At the PBE level, neutral H_i in CGe5 (I-4m2) (30-atom cell, Ge-rich) (remark: doubtful: it includes the strain energy of another functional's geometry) shows a defect formation energy of -0.25 eV.